Simulation summary

Q: What does PBEsol give for TiGe2O6 (C2)?
A: The mixing energy relative to GeO2 and TiO2 in the P3221 structure is -1.682 meV atom⁻¹.

Q: What does PBE give for monoclinic GeO6Ti2 (C2, No. 5)?
A: The mixing energy relative to GeO2 and TiO2 in the P3221 structure is -0.825 meV atom⁻¹.